We ran ωB97M-V/SMD//B3LYP-D4 on Si(NH2)3–CH2SiH3 + H3O⁺(aq) (Si–C acid hydrolysis, SiCN cluster model) (3 further explicit waters, etchant at 1 mol/L, associative path) (remark: this method missed its lab check; probably overstates the barrier, as another protonated group would leave first) and found that its maximum Gibbs energy rise from the reactants or any minimum to a later transition state at 25 °C is 142.6 kJ/mol, its log10(k_Eyring/s⁻¹) per bond at 25 °C with 1 mol/L etchant is -12.2 and its log k2 (Eyring, per bond, k2 in M⁻¹ s⁻¹, 25 °C, infinite dilution) is 3.4.
We ran rev-vdW-DF2 on AlEt3 adsorbed on bare Pt(111) (coverage 0.94 per nm², intact) (remark: at best metastable, as a reacted form is lower in r2SCAN+rVV10) and found that its shortest adsorbate–surface Al–Pt distance is 2.61 Å.
When an In atom (bonded to 6 O; 3.85 Å from the defect) at interstitial H (charge +1; as a hydroxyl; nearest metals Zn at 2.6 Å, Ga at 2.6 Å, Zn at 2.7 Å, In at 2.8 Å and In at 3.2 Å) in a-InGaZnO4 model prepared by cooling at 3 K/ps is calculated with r2SCAN (remark: such values missed their lab check, which had only other elements; a learned potential made the glass; includes a lasting rearrangement of the glass), the ¹¹⁵In quadrupolar coupling constant C_Q is 267 MHz and the ηQ is 0.07.
When dissociative electron ionisation of an isolated CH2BrI molecule into CH2Br⁺, atomic iodine and 2 outgoing electrons is calculated with B2GP-PLYP-D3(BJ)//ωB97X-D3(BJ) (remark: this method's mean absolute error is over its lab check's limit), the thermochemical onset at 0 K is 10.67 eV.
When the gas-phase insertion SiH2Cl2 + SiCl2 → SiH2ClSiCl3 is calculated with transition-state theory with Eckart tunneling on r²SCAN-D4//ωB97X-D3(BJ) (remark: the same calculation in ωB97M-V missed its lab check on rates; may be far slower at low pressure), the log10 of the high-pressure-limit rate constant (cm³ molecule⁻¹ s⁻¹) at 100 °C is -18.0, the log10 of the high-pressure-limit rate constant (cm³ molecule⁻¹ s⁻¹) at 200 °C is -17.3, the log10 of the high-pressure-limit rate constant (cm³ molecule⁻¹ s⁻¹) at 300 °C is -16.8 and the log10 of the high-pressure-limit rate constant (cm³ molecule⁻¹ s⁻¹) at 400 °C is -16.4.
We ran transition-state theory on HSE06-D3(BJ)//r²SCAN+rVV10 on the reaction O-H* + Hf(NMe2)4 → O-Hf(NMe2)3* + HNMe2 (Hf(NMe2)4 = tetrakis(dimethylamido)hafnium) at a full inhibitor layer of aniline (bound by aniline + OH* → C6H6N* + H2O; 3.6 per nm²), less one molecule per cell, on wurtzite-structure (B4) CoO(0001) with 5.7 bridging OH per nm², standing in for the native oxide of cobalt (1.40 nm² cell, gas at 10 Pa) (remark: not checked against measurements; other bonds change too; the reference layer relaxed to a lower form; with estimated vibrations) and found that its log10 of the site-normalised net rate (s⁻¹) at 150 °C, parallel reactions not considered is -8.0, its log10 of the site-normalised net rate (s⁻¹) at 250 °C, parallel reactions not considered is -7.5 and its log10 of the site-normalised net rate (s⁻¹) at 350 °C, parallel reactions not considered is -7.1.
When an O atom (bonded to 4 In; 3.15 Å from the defect) at interstitial H (charge +1; as a hydroxyl; nearest metals In at 2.5 Å, Ga at 2.6 Å, In at 2.7 Å, In at 2.7 Å and In at 2.8 Å) in amorphous In-Ga-Zn oxide (In:Ga:Zn = 3:1:1) is calculated with r2SCAN (remark: such values missed their lab check; a learned potential made the glass), the ¹⁷O QCC (C_Q) is 2.40 MHz and the ηQ is 0.62.
We ran r2SCAN on cubic Laves phase SrPt2 (r2SCAN structure) and found that its average carrier speed at the Fermi level is 5.20 ×10⁵ m/s.
When the reaction AgBr(g) → Ag(g) + Br(g) is calculated with PBE0-D3(BJ)//ωB97X-D3(BJ) (remark: not checked against measurements; includes a large, rough spin-orbit shift), the BDE at 0 K is 2.76 eV.
We ran r2SCAN on fluorine substituting for oxygen in amorphous gallium zinc oxide with Ga:Zn = 2:1 (at an O site originally bonded to Zn at 1.93 Å, Ga at 1.93 Å, Ga at 1.95 Å, Zn at 2.08 Å) (remark: a learned potential made the glass; not checked against measurements; one site in one model; may include the glass's own relaxation) and found that its (+1/-1) charge transition level below the CBM is -0.42 eV.
We ran rev-vdW-DF2 on CHCHCHC* → CHCHC* + CH* on Si-terminated Mo3Si(110) (remark: not checked against measurements) and found that its ΔE_rxn (species adsorbed separately) is 0.10 eV.
When gaseous CuCp(PMe3) (name: (cyclopentadienyl)(trimethylphosphine)copper) is calculated with ωB97M-V without VV10//ωB97X-D3(BJ), the permanent dipole moment is 5.45 D.